According to RPBE//r²SCAN+rVV10, a neutral As atom on Si's site in (000-1) face of 4H-SiC terminated by hydrogen (0.98 nm² cell) (remark: r2SCAN+rVV10 missed its lab check; a state is metallic, and so sensitive to the k-mesh) has a segregation energy from the sixth atomic layer to the fourth atomic layer (negative if favourable) of 0.06 eV.